## In2PdRh (Fm-3m)
r2SCAN meta-GGA results
net magnetic moment μ: 0.00 μB per atom

## Ag Σ5(210) with B and Be
VASP (PBEsol) results
γGB: 0.062 J/m2
work per unit area to separate the interface into two free surfaces: 2.11 J/m2
grain boundary expansion: 0.655 angstrom

## CuGaSe2, doped with 10^19 cm⁻³ Be, grown at 530 °C with anion share 1 and copper share 1
Our DFT code (r²SCAN) results
acceptor level above the valence band maximum: 0.0408 eV

## Si with 1×10¹⁵ cm⁻³ Al at +0.33% strain
effective-mass theory with HSE06 parameters and dopant level, in ionisation statistics results
carrier freeze-out temperature: 80.5 K

## CsRh3Pb5 (P6/mmm)
DFT (PBE) results
net magnetic moment μ: 0.00 μB per atom

## chalcopyrite ZnSiAs2 (I-42d), (110) surface
r²SCAN+rVV10 results
semilocal ionization energy: 5.21 eV
E_vac − E_CBM (semilocal DFT): 3.85 eV

## TaTlS3 (Pnma)
r2SCAN meta-GGA results
ρ_calc: 6.73 g cm⁻³
energy relative to the most stable decomposition products: -26 meV atom⁻¹
cohesion energy: 4.74 eV/atom

## BaIr2B2H (P4/mmm), (001) surface, another cut
r2SCAN meta-GGA results
surface formation energy: 0.77 J/m2